First-principles data

When Cu substituting for W (next to 8 W) in Fe1 W3 (Fm-3m, cubic) (substituted fraction x = 1/24) is calculated with DFT (r2SCAN), the mean density of states in a window of roughly ±0.4 eV centred on E<sub>F</sub> is 0.605 states/eV per atom, the spin polarization ratio near the Fermi energy is 27.60 %, the total spin magnetic moment of the cell is 16.41 Bohr magnetons and the max. atomic spin moment m<sub>s</sub> is 2.455 Bohr magnetons.
When a neutral La-site vacancy in Ag3 In2 La1 (P6<sub>3</sub>/mmc, hexagonal) (supercell size: 36 atoms) is calculated with hybrid DFT (HSE06) (remark: doubtful), the mean density of states in a window of roughly ±0.4 eV centred on E<sub>F</sub> is 0.393 states/eV per atom.
When P substituting for S (site 1 of 3) in S5 Se3 Sn3 W1 (Cm, monoclinic) (substituted fraction x = 1/10) is calculated with r2SCAN+SOC, the mean density of states in a window of roughly ±0.4 eV centred on E<sub>F</sub> is 0.315 states/eV per atom.
We ran r2SCAN+SOC on a neutral Mo-site vacancy in Al1 Mo1 V6 (Pm-3, cubic) (supercell size: 32 atoms) and found that its mean density of states in a window of roughly ±0.4 eV centred on E<sub>F</sub> is 1.124 states/eV per atom.
When C8 Nb10 Sc1 Ta5 (Cm, monoclinic) (two widely spaced dopants) is calculated with hybrid DFT (HSE06), the mean density of states in a window of roughly ±0.4 eV centred on E<sub>F</sub> is 0.301 states/eV per atom.
We ran DFT (r2SCAN) on As substituting for Ge in Ge1 Ir2 Mg4 Si1 (P-6m2, hexagonal) (substituted fraction x = 1/4) and found that its mean density of states in a window of roughly ±0.4 eV centred on E<sub>F</sub> is 0.204 states/eV per atom.
We ran DFT (PBEsol) on Cl substituting for C in C1 N5 Ti2 W4 (P3m1, trigonal) (substituted fraction x = 1/4) and found that its mean density of states in a window of roughly ±0.4 eV centred on E<sub>F</sub> is 0.367 states/eV per atom.
When Mn substituting for Hf in Hf1 Rh6 Ti1 (P4/mmm, tetragonal) (substituted fraction x = 1/4) is calculated with DFT (PBEsol), the mean density of states in a window of roughly ±0.4 eV centred on E<sub>F</sub> is 0.905 states/eV per atom, the spin polarization ratio near the Fermi energy is 5.43 % and the max. atomic spin moment m<sub>s</sub> is 2.611 Bohr magnetons.
We ran DFT (r2SCAN) on Se substituting for S (site 2 of 3) in Ag2 Ge1 S4 Sb1 (Pmn2<sub>1</sub>, orthorhombic) (substituted fraction x = 1/16) (remark: doubtful: the cells may differ in a second way, such as a distortion that only some of them made, so their differences needn't come from the stated change) and found that its mean density of states in a window of roughly ±0.4 eV centred on E<sub>F</sub> is 0.122 states/eV per atom.
When neutral Sr on the Ba site (next to 4 Ba and 4 Sr) in Ba5 Sr4 (I4/mmm, tetragonal) (supercell size: 27 atoms) is calculated with optB88-vdW, the mean density of states in a window of roughly ±0.4 eV centred on E<sub>F</sub> is 1.431 states/eV per atom.
We ran DFT-LDA on Ag1 Cu1 Zn2 (I-4m2, tetragonal) and found that its mean density of states in a window of roughly ±0.4 eV centred on E<sub>F</sub> is 0.212 states/eV per atom.
When Ba2SrCu3As3 (R32) is calculated with DFT (r2SCAN), the mean density of states in a window of roughly ±0.4 eV centred on E<sub>F</sub> is 0.219 states/eV per atom, the VRH shear modulus G is 38.39 GPa, the polycrystalline Young's modulus (Hill) is 94.68 GPa, the ΔE<sub>mix</sub> vs. P-6m2 SrCuAs and P-6m2 BaCuAs is 10.17 meV per atom, the Poisson's ratio (Voigt–Reuss–Hill average) is 0.233 and the longitudinal acoustic velocity (polycrystalline average) is 4.316 km/s.
We ran hybrid DFT (HSE06) on a neutral Cu-on-Ni antisite (site 3 of 3) in Y2Ni4CuP3 (P-4m2) (40-atom cell) and found that its mean density of states in a window of roughly ±0.4 eV centred on E<sub>F</sub> is 0.319 states/eV per atom.
We ran HISS on Ga substituting for Ge in CaYAuGe (F-43m) (1 in 8) and found that its mean density of states in a window of roughly ±0.4 eV centred on E<sub>F</sub> is 0.222 states/eV per atom.
When a neutral Ga-site vacancy (site 3 of 3) in Ga5 In1 Mg6 (C2/m, monoclinic) (supercell size: 24 atoms) is calculated with DFT (PBEsol), the mean density of states in a window of roughly ±0.4 eV centred on E<sub>F</sub> is 0.385 states/eV per atom.
When Bi substituting for Te in Hf2 Se3 Te1 (C2/m, monoclinic) (substituted fraction x = 1/4) is calculated with DFT (r2SCAN), the mean density of states in a window of roughly ±0.4 eV centred on E<sub>F</sub> is 0.181 states/eV per atom.
We ran HSE12s on neutral In on the Mg site in In4 Mg4 Sn1 (I4/mmm, tetragonal) (supercell size: 27 atoms) and found that its mean density of states in a window of roughly ±0.4 eV centred on E<sub>F</sub> is 0.363 states/eV per atom.
When Pd substituting for Ni in CaYNi4Si4 (Cmmm) (1 in 12) is calculated with r2SCAN+rVV10, the mean density of states in a window of roughly ±0.4 eV centred on E<sub>F</sub> is 0.588 states/eV per atom.
When a neutral Fe-site vacancy (next to 6 Fe and 2 Pt) in Fe7 Pt1 (Im-3m, cubic) (supercell size: 32 atoms) is calculated with GAM, the mean density of states in a window of roughly ±0.4 eV centred on E<sub>F</sub> is 0.738 states/eV per atom, the spin polarization ratio near the Fermi energy is -64.78 %, the total spin magnetic moment of the cell is 77.94 Bohr magnetons and the max. atomic spin moment m<sub>s</sub> is 2.901 Bohr magnetons.
When As2 Fe1 Ni1 Zr4 (Pm, monoclinic) is calculated with AM05, the mean density of states in a window of roughly ±0.4 eV centred on E<sub>F</sub> is 0.797 states/eV per atom.
When a neutral Sr self-interstitial in Mo1 O8 Sr4 V1 (Cmmm, orthorhombic) (supercell size: 28 atoms) is calculated with v2-sregTM, the mean density of states in a window of roughly ±0.4 eV centred on E<sub>F</sub> is 0.251 states/eV per atom, the spin polarization ratio near the Fermi energy is 63.62 %, the total spin magnetic moment of the cell is 7.271 Bohr magnetons and the max. atomic spin moment m<sub>s</sub> is 1.569 Bohr magnetons.
When As substituting for Sn in Ru1 Sn2 (I4/mcm, tetragonal) (substituted fraction x = 1/16) is calculated with optB88-vdW, the mean density of states in a window of roughly ±0.4 eV centred on E<sub>F</sub> is 0.612 states/eV per atom.
When Pb substituting for Hf (3-fold site) in Sc2Hf3N4 (P-3m1) (1 in 12) is calculated with BEEF-vdW, the mean density of states in a window of roughly ±0.4 eV centred on E<sub>F</sub> is 0.296 states/eV per atom.
When a neutral Ge-site vacancy in Ge4 Ni1 Ru1 (Fmmm, orthorhombic) (supercell size: 24 atoms) is calculated with r2SCAN+rVV10, the mean density of states in a window of roughly ±0.4 eV centred on E<sub>F</sub> is 0.400 states/eV per atom.